Simulation summary

| formula | case | theory | remark | atoms-in-molecules (AIM) charge on Ir in the ground state [e] | Bader charge on Ir in the core-hole state, including the charge of the hole [e] |
|---|---|---|---|---|---|
| (2×2)-O_fcc/Ir(111) at θ_O = 0.25 | surface Ir atom (bonded to H and 9 Ir; 1.2 Å below the adsorbate-free surface's top heavy atom) beside intact adsorbed SiHMe3, coverage 0.98 per nm² | r2SCAN on r2SCAN+rVV10 geometries | at best metastable, as a reacted form is lower | -0.02 | -0.18 |